Calculated properties

With r2SCAN+rVV10, we obtain for a gain peak (mostly the antisymmetric deformation of CH3 bonded to C) in the infrared difference spectrum (after less before, reacting groups only, field normal to the surface, 20 cm-1 line width) of the step N-H* + Hf(NEtMe)4 → N-Hf(NEtMe)3* + HNEtMe on AlN(10-10) fully covered with Al–NH₂ and N–H groups (one adsorbate per top-layer Al or N) (cell area 0.9 nm²) (remark: not checked against measurements; noisy force constants; the product may have lower forms) an infrared intensity per cell of a single line as high as the gain peak of 4.0 km/mol.
Calculations on the second transition state in the aqueous cleavage of the Si-Cl bond of SiH(SiH3)2-Cl (a cluster model of silicon after a halogen's etch) by HF (3 further explicit waters, etchant at 1 mol/L, associative path; at this point: Si-Cl breaks and H transfer) with ωB97M-V/SMD//B3LYP-D4 yield a Si(central)–Cl(leaving) Wiberg index of 0.20, an IAO-derived charge of the silicon center of 0.65 e and a charge of the departing Cl atom in the intrinsic atomic orbital basis of -0.68 e.